First-principles data

[r²SCAN] Ba₃Au₄In₄ (space group I-43m): principal component of the electric field gradient at the barium site = -12.5 ×10²¹ V/m², EFG asymmetry (Ba) = 0.00, magnitude of C_Q(Ba) = 71.3 MHz, position of the highest-frequency peak in the barium NQR spectrum = 35.6 MHz, principal component of the electric field gradient at the indium site = -0.10 ×10²¹ V/m², EFG asymmetry (In) = 0.00
[r²SCAN] ScMoB₂ (space group Amm2) (remark: metallic, and in good metals electrons carry most of the heat): electronic thermal conductivity κ_e at room temperature estimated using the Wiedemann-Franz law = 46 W m⁻¹ K⁻¹, K/G = 1.21, speed of sound (longitudinal) = 8.54 km/s, shear-wave speed c_s = 5.35 km/s, mean sound speed = 5.89 km/s, Debye temperature = 779 K, minimum lattice thermal conductivity κ_min = 2.1 W m⁻¹ K⁻¹
[r2SCAN+SOC] Li₄AsF (space group Cmc2₁): hole-band spin splitting = 0.00 meV, α (VB spin splitting) = 0.05 eV Å, SOC-induced conduction-band spin splitting = 0.00 meV
[r2SCAN+rVV10] aluminium thiophosphate (AlPS₄) (space group P-1): principal component of the electric field gradient at the aluminum site = -1.16 ×10²¹ V/m², EFG asymmetry (Al) = 0.69, magnitude of C_Q(Al) = 4.13 MHz, position of the highest-frequency peak in the aluminum NQR spectrum = 1.15 MHz, principal component of the electric field gradient at the phosphorus site = -2.87 ×10²¹ V/m², EFG asymmetry (P) = 0.58